Simulation summary

Ti diffusion along the coincidence interface of Ru(0001) with Al-terminated α-Al2O3(0001), 3:1 supercell match, relative rotation 30°, with the strain (-1.6% and -1.6%) applied to Al₂O₃
functional: r²SCAN
remark: this method missed its lab check; an idealized interface; the cell's two interfaces act on each other across the thin layer
ΔE_sub of Ti relative to the most stable Ti state there: 0.00 eV
excess energy of the Ti_Ru–V_Ru defect complex over the most favorable Ti state there: 1.11 eV
excess energy of interstitial or interstitialcy Ti over the most favorable Ti state there: 2.80 eV

Ti diffusion along the fcc-Rh (001) Σ5 twist grain boundary
functional: r²SCAN
remark: this method missed its lab check
ΔE_sub of Ti relative to the most stable Ti state there: 0.00 eV
excess energy of the Ti_Rh–V_Rh defect complex over the most favorable Ti state there: 1.24 eV